Ti3CN2 [P4/nmm], (100) surface, 9.0 Å film by MS1 => density of states within about 0.2 eV of the Fermi level 0.396 states/eV per atom
Nb2CoIr [Pmn21] by GGA-PBEsol (remark: doubtful: the cell and its end members may not have kept one structure) => energy of mixing from NbCo and NbIr in the Pnma structure 21.87 meV/atom
SrAu2SnSe4 [I222], (010) surface, 19.7 Å film by PET-MAD-S 1.6 (machine-learned potential) => surface energy 0.3 J/m²
(100)-oriented tetragonal YZrGe surface [#139], 8.2 Å film by vdW-DF3-opt1 (remark: doubtful: it includes the strain energy of another functional's geometry) => surface energy 1.7 J/m²